{"formula": "Eu2Co12P7", "sg": "P-6", "xc": "PBE+U", "maximum site-projected spin moment [μB]": 6.620}
{"formula": "CrSBr", "case": "sheet, -2.4% uniaxial strain in its plane, at right angles to a shortest lattice vector", "xc": "HSE06 hybrid DFT", "maximum site-projected spin moment [μB]": 2.849}